DFT results

| formula | case | functional | remark | Al-H distance in the transition state (breaking bond) [Å] | magnitude of the transition state's imaginary frequency (rigid slab) [cm-1] | net Bader charge on the adsorbate in the transition state [e] | zero-point correction to the forward barrier [eV] |
|---|---|---|---|---|---|---|---|
| reaction AlH2(acac)* → AlH(acac)* + H* on Cu(111) | acac: acetylacetonate | rev-vdW-DF2 | the saddle is mainly another motion than the bond's breaking; further bonds break past the saddle | 2.14 | 450 | 0.40 | -0.08 |
| the reaction AlH3Cl* → AlH2Cl* + H* on Al/Ni-terminated NiAl(110) | - | rev-vdW-DF2 | - | 2.40 | 332 | -0.40 | -0.05 |